Simulation summary

r2SCAN + Boltzmann transport predicts that fcc Rh(110) surface with one C adatom per surface cell (123 Å² surface cell) (remark: this method missed its lab check) has a diffuseness 1 - p of electron scattering (share of drift momentum lost, 0 if specular) of 0.619, an added resistivity times thickness per surface of a thick film (averaged over current directions) of 3.70 μΩ cm nm, an added resistivity times thickness per surface of a thick film (current along [1-10]) of 3.10 μΩ cm nm, an added resistivity times thickness per surface of a thick film (current along [001]) of 4.29 μΩ cm nm, a diffuse-scattering cross-section per defect of 13.7 Å² and a rise in resistivity times thickness over the clean surface's, scaled to one defect per nm² of 0.82 μΩ cm nm.
r2SCAN gives a Ga atom (bonded to 4 O; 2.42 Å from the defect) at interstitial H (charge -1; as a hydroxyl; nearest metals Ga at 2.4 Å, In at 2.5 Å, Zn at 2.5 Å, In at 2.8 Å and In at 2.8 Å) in amorphous InGaZnO4 (cooled at 270 K/ps) (remark: such values missed their lab check; a learned potential made the glass; metals trap two of the electrons, and in HSE06 such forms are almost never as stable as charge +1; includes a lasting rearrangement of the glass) a quadrupole coupling C_Q of ⁷¹Ga of 21.2 MHz and a field-gradient asymmetry η of 0.60.
harmonic transition-state theory on rev-vdW-DF2 gives the reaction NH3* → NH2* + H* on Mo(110) precovered with 2.7 N(CH3)2 per nm² (1.12 nm² cell) (remark: this method missed its lab check on clean surfaces' barriers; any barrier to entering the layer is left out) a log10 of the reaction probability per collision from the gas (300 °C, if the layer doesn't block it) of -0.2.
r2SCAN predicts that Ru migration by the vacancy mechanism in hcp Ru in P63/mmc (path: a nearest-neighbour hop in the basal plane) has a migration barrier of 2.37 eV.
one-shot HSE06 on r2SCAN+rVV10 orbitals and geometries predicts that an unsupported MgO(100) film (NaCl structure, Fm-3m, 8 cation layers) (2×2 cell, with 4 H2O taken up on each face per 35 Å² cell) (remark: not checked against measurements; sensitive to the arrangement of H; the k-mesh can miss a band edge) has an ionisation energy (mean of both faces) of 5.78 eV, an electron affinity (mean of both faces) of 0.97 eV and a calculated band gap (counting any surface states) of 4.8 eV.
HSE06-D3(BJ)//r2SCAN+rVV10 gives the reaction O-AlCl2* + H2O → O-AlCl(OH)* + HCl (co-reactant's ligand exchange; following O-H* + AlCl3 → O-AlCl2* + HCl; the grafted Al is bonded to one O and one OH of the surface) on hydroxylated α-cristobalite SiO$_2$(101) with 4.9 single silanols per nm² (1.63 nm² cell) (remark: not checked against measurements) an adsorption energy before reaction (negative if bound) of -0.96 eV, a reaction energy (from the separated reactants to the separated products) of 0.29 eV, a reaction energy (from the separated reactants to the separated products, at the best site found) of 0.19 eV, a reaction energy (from the separated reactants to the adsorbed products, before desorption) of -0.21 eV and a desorption energy of the gaseous product of 0.50 eV.
a collision-limit estimate on CCSD(T)//PBE0-D3(BJ) predicts that the gas-phase reaction Rh(C5Me5)(chd) → Rh(chd) + C5Me5 (chd: 1,3-cyclohexadiene) (remark: not checked against measurements; a structure keeps a stray imaginary mode) has a log10 of an upper bound on the high-pressure rate constant in s⁻¹ (200 °C) of -30.5, a log10 of an upper bound on the high-pressure rate constant in s⁻¹ (300 °C) of -21.4 and a log10 of an upper bound on the high-pressure rate constant in s⁻¹ (400 °C) of -15.1.
r2SCAN+rVV10 gives the etch reaction Cu(s) + HCl(g) + CNCH3(g) → CuCl(CNCH3)(g) + 0.5 H2(g) of bulk-phase Cu in Fm-3m an overall reaction energy per atom removed of -0.28 eV.
HSE06 predicts that a stack of monoclinic HfO2(010) between W(110) electrodes (interface 1) (remark: one small model of the interface; this method failed its lab check on electron barriers) has a hole barrier from the Fermi level to the oxide's VBM of 4.25 eV.
ωB97M-V//r2SCAN+rVV10 gives HfI4 adsorbed on a full inhibitor layer of (dimethylamino)trimethylsilane (bound by SiMe3(NMe2) + H* → SiC3H9* + C2H7N; 2.5 per nm²) on amorphous HfO2 with 6.7 OH per nm² (1.19 nm² cell) (remark: not checked against measurements; one patch of a glass that a learned potential made) a molecular adsorption energy (negative if bound) of -1.46 eV.
scalar-relativistic MP2 gives an isolated pair of neutral O and Ti atoms (lowest electronic state found, relative to the separate atoms) (remark: not checked against measurements) an interaction energy (0.125 Å apart) of 8872.6 eV, an interaction energy (0.15 Å apart) of 6500.1 eV, an interaction energy (0.2 Å apart) of 3766.7 eV, an interaction energy (0.25 Å apart) of 2342.8 eV, an interaction energy (0.3 Å apart) of 1549.6 eV and an interaction energy (0.35 Å apart) of 1081.7 eV.
r2SCAN+rVV10 gives the band of the antisymmetric Si-H stretch of SiH3 bonded to Ge (4 modes per cell) at the reacting site after the step Si2H6(g) → SiH3* + SiH3* (at neighbouring atoms of two dimers in one row (bare Ge and bare Ge)) on otherwise H-covered Si(001)-2×1 (2.4 nm² cell) (remark: the product may have lower forms) a harmonic wavenumber of the band's lowest mode of 2207 cm-1, a harmonic wavenumber of the band's highest mode of 2222 cm-1, a harmonic wavenumber (as seen by a field normal to the surface) of 2220 cm-1 and a harmonic wavenumber (as seen by a field parallel to the surface) of 2213 cm-1.
ωB97M-V/C-PCM//B3LYP-D4 gives HF$_2$⁻-induced cleavage in water of the Si–Ge bond in a Si(OSiH$_3$)(GeH$_3$)$_2$-GeH$_3$ cluster representing SiGe below its native oxide layer (3 further explicit waters, etchant at 1 mol/L, associative path) (remark: this method missed its lab check) a Gibbs energy of the fourth transition state relative to the separated reactants (2 H transfers, 25 °C) of 57.6 kJ/mol and a Gibbs energy of the product complex relative to the separated reactants (25 °C) of -74.8 kJ/mol.
HSE06 on r2SCAN geometries gives a Ga atom (neighbours O at 1.83, 1.85 and 1.86 Å; nearest metal Ga at 3.02 Å; 1.81 Å from the defect) at an O vacancy (charge +1; the missing O was bonded to 2 Ga and 1 Zn; nearest metals Ga at 1.8 Å, Ga at 1.9 Å, Zn at 2.7 Å, Ga at 3.5 Å and Zn at 3.6 Å) in amorphous In-Ga-Zn oxide (In:Ga:Zn = 1:3:2) (remark: a learned potential made the glass; this form is never the stable one in HSE06) a net s spin on the atom (in its PAW sphere) of 0.044 electrons, a net p spin on the atom (in its PAW sphere) of 0.077 electrons and a net d spin on the atom (in its PAW sphere) of 0.013 electrons.
ωB97X-D3(BJ) gives gaseous RuMeF2⁻ (triplet, anion of: difluoro(methyl)ruthenium) a zero-point energy of 1.042 eV, a lowest harmonic wavenumber of 142 cm-1 and a highest harmonic wavenumber of 3099 cm-1.
PBE0-D3(BJ) gives the gas-phase reaction SbH2(NHtBu) → SbH2 + NHtBu a Sb-N distance to the leaving ligand in the reactant of 2.027 Å, a total Wiberg-Mayer bond order to the leaving ligand of 0.91, a relaxed force constant of the bond that breaks of 251 N/m, a Bader charge on the leaving ligand in the reactant of -0.50 e and an electronic dissociation energy to unrelaxed fragments of 242 kJ/mol.